* MgZn4Se2Te3 in R3m, -1% uniaxial strain along [1-100]: SevenNet-l3i5 (machine-learned potential) volume 28 Å³ per atom